Simulation summary

Formula & Symmetry & Case & Functional & Remark & Result & experimental value \\
\hline
Bi1 K1 O2 & C2/c & - & DFT-HSE06 & - & formation enthalpy -1.3 eV atom⁻¹ & - \\
As1 Sc1 Sr1 & I4/mmm & (100)-oriented surface, 8.7 Å slab & DFT-r2SCAN & - & E$_{surf}$ 0.8 J m⁻² & - \\
IrO2 & P42/mnm & Pb substituting for Ir, 1 in 8 & DFT-HSE06 & - & energy of substitution 1.1 eV & - \\
ordered Sc$_{0.4}$In$_{0.6}$N & R3m & neutral indium vacancy (site 1 of 3), vs. pure elements, 30 atoms/cell & DFT-PBEsol & - & formation energy 6.5 eV & - \\
Bi1 Cd1 Cu1 & F-43m & - & DFT-PBEsol & - & a-axis lattice constant 6.416 Å; mass density 9.679 g/cm^3; average distance from each atom to its closest neighbor 2.778 Å; average distance between Cd and its 4 nearest neighbours 2.778 Å & - \\
As5 Ga6 In1 Sb2 & Imm2 & neutral gallium vacancy (site 5 of 6), vs. pure elements, 28 atoms/cell & PET-MAD-S 1.6 (machine-learned potential) & - & formation energy 2.1 eV & - \\
TaNbCo5Ni & P4/mmm & Cu substituting for Co (next to 8 Co and 4 Nb), 1 in 20 & DFT-PBEsol & - & mean density of states in a window of roughly ±0.4 eV centred on E$_{F}$ 0.870 states/eV per atom; spin polarisation in the vicinity of the Fermi level -20.85 %; net spin magnetisation per cell 5.803 μB; largest atomic spin magnetic moment 0.384 μB & - \\
Ir1 Nb1 & Pmma & (001)-oriented surface, 14.5 Å slab & DFT-HSE06 & - & theoretical bandgap 0.0 eV & bulk Ir1 Nb1 (phase not stated): band gap = 0 eV (a metal, no gap) \\
Mo1 Te4 Ti1 & P-6m2 & neutral molybdenum vacancy, vs. pure elements, 24 atoms/cell & DFT (LDA) & doubtful: it includes the strain energy of another functional's geometry & formation energy 3.0 eV & - \\
TaWS2Se2 & P3m1 & neutral S-on-Se antisite (next to 3 W), 24-atom cell & DFT (LDA) & - & mean density of states in a window of roughly ±0.4 eV centred on E$_{F}$ 0.365 states/eV per atom & - \\
TlOCl & - & Br substituting for Cl in a sheet, 1 in 8 & MACE-MPA-0 (machine-learned potential) & - & energy of substitution 0.2 eV & - \\
Ca3 Hf1 O8 Sr3 & C2/m & - & DFT-PBEsol & - & formation enthalpy -3.1 eV atom⁻¹ & - \\